Simulation summary

According to r2SCAN+rVV10, a loss peak (mostly the bend of OH bonded to Si; the lower in wavenumber of 2 such) in the infrared difference spectrum (after less before, reacting groups only, field normal to the surface, 20 cm-1 line width) of the step O-H* + O-Hf(C5H5)(NMe2)2* → (O)2Hf(C5H5)(NMe2)* + HNMe2 (earlier: HfCp(NMe2)3 binds at O-H and loses NMe2 as HNMe2) on amorphous SiO2 surface with 4.1 OH groups per nm² (1.5 nm² cell) (remark: not checked against measurements; one small patch, and a learned potential made the glass; the product may have lower forms) has a decrease in IR intensity per cell (single-line equivalent, matched by peak height) of 5.9 km/mol.